Simulation summary

r2SCAN+D3(BJ) run on stibnite antimony(III) sulfide, +1.5% (100) biaxial strain finished: conduction-band effective mass = 0.42 mₑ
PET-OMat-S (machine-learned potential) run on HfMnIr (space group Imma) finished: bulk modulus = 184 GPa
DFT (PBEsol) run on orthorhombic LuAuOS (space group Cmme) finished: ΔE_f = -1.91 eV per atom
PET-MAD-S 1.6 (machine-learned potential) run on Ge5S2Se3 (space group I4/mmm) (remark: without LO-TO splitting) finished: highest optical phonon frequency at Γ = 213 1/cm
hybrid DFT (HSE06) run on trigonal ZrTi₂Pt₃Si₃ (space group P3m1), -2% (0001) biaxial strain finished: calculated minimum direct band gap = 2.260 eV, hole effective mass (harmonic mean over directions) = 0.609 mₑ, strain energy per atom = 15.43 meV per atom, half-trace of the in-plane stress tensor (compression negative) = -7.085 GPa
DFT-LDA run on rhombohedral Pb₃ZnSTe₃ (space group R3m) finished: volume = 33.7 Å3/atom
AM05 run on tetragonal CsTlSe (space group P4/nmm) finished: lowest photon energy hν with α ≥ 10 μm⁻¹ = 2.387 eV, R at 589 nm = 27.17 %, 589 nm refractive index = 3.147, extinction coefficient at 589 nm = 0.291, 193 nm refractive index = 1.464, extinction coefficient at 193 nm = 0.976
hybrid DFT (HSE06) run on monoclinic Au₅InF₈ (space group C2/m) finished: volume = 20.1 Å3/atom
B3LYP run on triclinic Cu₂CdSnS₃Se (space group P1) finished: calculated VBM–CBM gap = 1.24 eV
HLE17 run on CsAlS2 (space group C2/c), -2.25% uniaxial strain along [010] (remark: doubtful) finished: hole effective mass (harmonic mean over directions) = 3.125 mₑ
SOGGA run on orthorhombic Hf₃V₂In₃ (space group Immm) finished: electronic density of states near the Fermi level (within about 0.2 eV) = 1.054 states/eV per atom
DFT (PBEsol) run on trigonal GaAlPAs (space group P3m1), +3% (0001) biaxial strain (remark: doubtful) finished: ε_s = 13.7